First-principles data

Within GGA-PBE, AlCoNiTa [P4mm] (on the lattice of TaRuNiAl) is found to have a DOS within ~0.2 eV of EF of 1.025 states/eV per atom, an average band velocity magnitude at EF of 3.024 10⁵ m/s, a spin polarisation near the Fermi level of 0.18 % and a maximum spin magnetic moment on a single atom of 0.604 μ_B.

Within HSE, sphalerite-type CdSe is found to have a calculated minimum direct energy gap of 1.567 eV. Experiment gives it a band gap of 1.7 eV (zincblende, 300 K).

Within GGA-PBE, ordered In0.75Al0.25P [P-4m2] is found to have an E_f of -0.33 eV per atom.

GaGeHSr [P3m1] was studied in LDA, where its mean atomic volume equals 18.0 Å³/atom.